Simulation summary

## MoCl* decomposition into Mo* and Cl* on the Si-terminated (110) surface of Mo<sub>3</sub>Si precovered with 5.9 O atoms per nm², surface cell area 1.35 nm²
rev-vdW-DF2 results
remark: the barrier may be too high, as the path starts above the reactants' lowest state; the layer rearranges into a higher form than its reference, and a lower one may exist
TS Mo···Cl distance (bond cleavage): 3.60 Å
modulus of the imaginary harmonic frequency of the transition structure on a rigid slab: 32 cm⁻¹
q<sub>ads</sub>(TS), net Bader charge: -0.08 e
ZPVE correction to the forward barrier height: -0.01 eV